Within r²SCAN on r²SCAN+rVV10 geometries, a surface Al atom (bonded to 5 O, and to O of the adsorbate; 1.9 Å below the adsorbate-free surface's top heavy atom) beside intact adsorbed EtCOOH on am-Al2O3 with a surface OH concentration of 7.2 per nm² (0.90 nm⁻² coverage) (remark: one small patch, and a learned potential made the glass; the surface is metastable, as it has a lower form) is found to have a ground-state q_Bader(Al) of 2.53 e and a Q_Bader of Al (final state, incl. core-hole charge) of 2.99 e.